## Sc2In2GaN5 (R3m)
DFT-PBEsol results
conduction-band effective mass: 0.35 mₑ

## GeSi2O6 (C2), +1.2% uniaxial strain along [001]
GLLB-SC results
conduction-band effective mass: 0.58 mₑ

## LiNaS2 (#156), biaxially strained by +1.5% in the (0001) plane, cell otherwise fixed
DFT-PBEsol results
remark: doubtful: the differences between the cells may be largely numerical noise or rounding
conduction-band effective mass: 0.53 mₑ

## LiNbO3-type MgSiO3, -1.2% (0001) biaxial strain
DFT-PBE results
conduction-band effective mass: 0.44 mₑ

## GeO2 (#9)
DFT (LDA) results
conduction-band effective mass: 0.52 mₑ

## BAlAsSb (#160)
DFT (LDA) results
conduction-band effective mass: 0.33 mₑ

## La2CrO6 (I-42m)
WC results
conduction-band effective mass: 1.38 mₑ

## ZrHfMg2O6 (#123)
DFT-r2SCAN results
conduction-band effective mass: 0.30 mₑ